Formula, System, Theory, Remark, Initial-state chemical shift of the In 1s binding energy from its mean in the defect-free film [eV], "Initial-state contribution to the In 1s binding energy shift, referenced to the same atom with no defect present [eV]"
low-density a-InGaZnO4 (ρ = 4.75 g/cm³), "In atom (bonded to 5 O; 3.60 Å from the defect) at an O vacancy (charge 0; the missing O was bonded to 2 Ga and 1 Zn; nearest metals Ga at 2.1 Å, Ga at 2.4 Å, Zn at 2.6 Å, In at 3.6 Å and In at 3.6 Å)", r2SCAN meta-GGA, not checked against measurements; a learned potential made the glass; with the core hole its sign may differ, 0.03, 0.23